We ran PBEsol on HSE06 geometries on cobalt substituting for lanthanum in hexagonal lanthanum sesquioxide (space group P-3m1) (charge +3, spin 5/2, about Cs symmetry, nucleus: Co with 4 O at 1.79 to 1.83 Å, part of the defect and with the most spin) (remark: transition-metal guests' couplings missed their lab check; a lower, rearranged state exists; not a gapped ground state in this method; the orbital term is left out, and may be large) and found that its one-third of the trace of the ⁵⁹Co hyperfine tensor is -91.1 MHz and its ⁵⁹Co anisotropic HFCC T (A∥ = a_iso + 2T) is -1.97 MHz.